Simulation summary

Zn₃Pt₂Sr (space group P6/mmm); r2SCAN+SOC; average volume per atom: 18.3 Å³ per atom
Ru₅Ta (space group Cmmm); rev-vdW-DF2; average volume per atom: 14.3 Å³ per atom
ScLuAsTe (space group R3m); vdW-DF-C09; average volume per atom: 23.5 Å³ per atom
Cd2Zn2SeTe3 (space group P3m1); Stillinger-Weber (force field); average volume per atom: 29.4 Å³ per atom
Ge₅SSeTe₃ (space group Cm), +2% equibiaxial strain in (001); r²SCAN; average volume per atom: 26.6 Å³ per atom
CdK₄AsP (space group R3m); GGA-PBEsol; average volume per atom: 36.3 Å³ per atom
HgAg₂GeTe₄ (space group I4̄2m); vdW-DF; average volume per atom: 34.9 Å³ per atom
SnNi₅Sb (space group P4/mmm); DFT-LDA; average volume per atom: 13.3 Å³ per atom
ZnGaYLa (space group F4̄3m); OFR2; average volume per atom: 23.9 Å³ per atom
ZnHg₂Pb₃S₆ (space group P3m1); MS0; average volume per atom: 29.0 Å³ per atom
Hf₄CN₂ (space group I4̄m2); SOGGA; average volume per atom: 13.2 Å³ per atom
Mo₂YLaN₆ (space group Pm), uniaxial strain ε = +2.4% along [001]; GGA-PBEsol; average volume per atom: 16.0 Å³ per atom